Simulation summary

rev-vdW-DF2 predicts that the band of the rock of CH3 bonded to N (mixed with the skeletal bend at N bonded to two C and two Ru; Hf-N stretch of N bonded to two C and Hf; the 4th highest in wavenumber of 4 such; 2 modes per cell) at the reacting site after the step Hf(NMe2)4 → Hf(NMe2)3* + NMe2* on pristine Ru(0001) slab (1.0 nm² per periodic cell) (remark: not checked against measurements; the product may have lower forms) has an infrared intensity per cell for polarization perpendicular to the surface of 5.4 km/mol.
transition-state theory on RPBE//r2SCAN+rVV10 predicts that the reaction O-SnMe(NMe2)2* + H2O → O-SnMe(NMe2)(OH)* + HNMe2 (co-reactant's ligand exchange; following O-H* + SnMe(NMe2)3 → O-SnMe(NMe2)2* + HNMe2; the grafted Sn is bonded to two O of the surface) on amorphous InGaZnO4 surface bearing 6.9 OH groups per nm² (in-plane supercell area 1.16 nm²) (remark: r2SCAN+rVV10 missed its lab check on barriers; a higher saddle may lie on the way; one patch of a glass that a learned potential made) has a common logarithm of the barrier-crossing frequency per free site, in s⁻¹, from the gas at 1 Torr and 200 °C of 1.3, a common logarithm of the barrier-crossing frequency per free site, in s⁻¹, from the gas at 1 Torr and 300 °C of 1.3, a common logarithm of the barrier-crossing frequency per free site, in s⁻¹, from the gas at 1 Torr and 400 °C of 1.4, a base-10 logarithm of the rate constant (s⁻¹) at 100 °C, with the adsorbed state as the initial state of 7.5, a base-10 logarithm of the rate constant (s⁻¹) at 200 °C, with the adsorbed state as the initial state of 8.4 and a base-10 logarithm of the rate constant (s⁻¹) at 300 °C, with the adsorbed state as the initial state of 9.0.
optB88-vdW//rev-vdW-DF2 predicts that the reaction MoO(N(CH3)2)* → Mo(N(CH3)2)* + O* on Mo(111) (remark: the same calculation in rev-vdW-DF2 missed its lab check) has a reaction barrier measured from the adsorbed reactant of 0.89 eV.
HSE06-D3(BJ)//r2SCAN+rVV10 gives the reaction SiH3Me → SiH2Me* + H* (opening one of the surface's Si-Si bonds; SiH3Me = methylsilane) on Si(110), with one H on each top Si atom (1.25 nm² cell) (remark: not checked against measurements) an adsorbed-product state energy with respect to the isolated reactants of 0.65 eV.